Computed values

When Cu2Pd9Ti (space group #123) is calculated with r²SCAN, the distance between the nearest palladium and copper atoms is 2.69 Å, the nearest-neighbour spacing d(Pd–Pd) is 2.72 Å and the distance between the nearest titanium and palladium atoms is 2.72 Å.
When MgSe3Th (space group #63) is calculated with r²SCAN + SOC, the r²SCAN energy gap with spin-orbit interaction is 1.14 eV.
We ran r²SCAN+rVV10 on CdCsPuTe3 (space group #63) and found that its μ0M is 0.26 T.
We ran r²SCAN + SOC on As2Br9Cs3 (space group #164) and found that its spin-orbit-induced spin splitting in the valence band is 0.00 meV, its spin-splitting coefficient αVB is 0.00 eV Å, its SOC-induced conduction-band spin splitting is 0.00 meV and its conduction-band spin-splitting coefficient α is 0.00 eV Å.
When PdInGe (space group F-43m) is calculated with r²SCAN, the unscreened Drude plasma energy is 6.85 eV, the lowest plasmon frequency is 13.37 eV, the solar-weighted absorptance of an optically thick sample is 34 %, the light transmittance τv of a 10 nm layer is 15 % and the mean interband ε″ (800–2500 nm) is 15.
When LaY2Se3 (space group Immm) is calculated with r²SCAN+rVV10, the electric field gradient (EFG) Vzz at lanthanum nuclei is -5.35 ×10²¹ V/m², the quadrupole asymmetry parameter for lanthanum is 0.29, the La quadrupolar coupling constant CQ (absolute value) is 26.6 MHz, the highest pure quadrupole resonance frequency of lanthanum is 5.66 MHz, the electric field gradient (EFG) Vzz at yttrium nuclei is 1.91 ×10²¹ V/m² and the quadrupole asymmetry parameter for yttrium is 0.05.
We ran r²SCAN+U+rVV10 shifted to the HSE06 gap on CoSiF6·6H2O (space group P-1) and found that its index of refraction at 589 nm along a principal axis tilted 42° from b is 1.42, its n (λ = 589 nm, E at 32° to c) is 1.43 and its index of refraction at 589 nm along a principal axis tilted 57° from b is 1.44.
We ran r²SCAN on O4PTm (space group #141) (remark: 4f levels left out) and found that its energy above the convex hull is 0.0 meV per atom and its ρ is 6.37 g/cm^3.
When CuGa3Ir4Y2 (space group #115) is calculated with r²SCAN, the electric field gradient (EFG) Vzz at yttrium nuclei is 2.59 ×10²¹ V/m², the quadrupole asymmetry parameter for yttrium is 0.04, the electric field gradient (EFG) Vzz at copper nuclei is -1.95 ×10²¹ V/m², the quadrupole asymmetry parameter for copper is 0.00, the Cu quadrupolar coupling constant CQ (absolute value) is 10.4 MHz and the highest pure quadrupole resonance frequency of copper is 5.19 MHz.
When Br4Fr2NpO2 (space group #14) is calculated with r²SCAN+rVV10, the magnitude of the Np spin magnetic moment with spin-orbit coupling is 0.76 μB.
When SiZnZr (space group #187) is calculated with r²SCAN, the heat of formation is -0.6 eV/atom.
We ran r²SCAN on Rh4SnAs3 (space group Imm2) and found that its mean interband ε″ (800–2500 nm) is 31.